First-principles data

Within MACE-MPA-0 (machine-learned potential), LaYNb4Ru6 [I4/mmm] is found to have a formation energy per atom of -0.25 eV per atom. Cu3NbS2Te2 [Cmm2] was studied in MS-PBEl (remark: doubtful: it includes the strain energy of another functional's geometry), where its formation energy per atom equals -0.42 eV per atom. Within r2SCAN meta-GGA, Al5Cu3 [Cmm2, #35] is found to have a room-temperature resistivity of 5.6 uOhm cm. NbVN [P4/nmm] was studied in HSE06 hybrid DFT, where its lowest Γ-point phonon frequency excluding acoustic modes (imaginary reported as negative) equals 146.0 cm⁻¹. CrNbC2 [Pmm2] was studied in HSE06 hybrid DFT, where its bulk elastic modulus equals 324 GPa. CaRu2Sb2 [I4/mmm] was studied in PET-OMat-S (machine-learned potential) (remark: without LO-TO splitting), where its maximum zone-center phonon frequency (no LO-TO splitting) equals 243 cm⁻¹. TiRuGe [P-62m] was studied in r2SCAN meta-GGA, where its theoretical density equals 8.216 g/cm³, its average nearest-neighbor distance ⟨dNN⟩ equals 2.531 Å, its unit-cell edge length a equals 6.558 Å, its c-axis length equals 3.607 Å and its mean distance between the ruthenium site and the 4 closest atoms equals 2.471 Å. Na2TlBiI6 [R3] was studied in r²SCAN+D4 (remark: doubtful: it includes the strain energy of another functional's geometry), where its formation energy per atom equals -1.13 eV per atom.